First-principles data

product complex for the gas-phase ligand-exchange reaction InH(CH<sub>3</sub>)<sub>2</sub> + BH<sub>3</sub> → InH<sub>2</sub>(CH<sub>3</sub>) + BH<sub>2</sub>CH<sub>3</sub>, in the singlet electronic state by ωB97X-D3(BJ) => In-C distance (bond that the reaction breaks) 3.54 Å, In-C Mayer bond order (bond that the reaction breaks) 0.00, B-H distance (bond that the reaction breaks) 1.30 Å, B-H Mayer bond order (bond that the reaction breaks) 0.61, In-H distance (bond that the reaction forms) 1.96 Å, In-H Mayer bond order (bond that the reaction forms) 0.34
the transition state of the gas-phase protolysis In(CH3)2(NH2) + NH3 → In(CH3)(NH2)2 + CH4, singlet path by ωB97X-D3(BJ) => In-C distance (breaking bond) 2.46 Å, In-C Mayer bond order (breaking bond) 0.49, H-N distance (breaking bond) 1.32 Å, H-N Mayer bond order (breaking bond) 0.42, In-N distance (forming bond) 2.19 Å, In-N Mayer bond order (forming bond) 0.56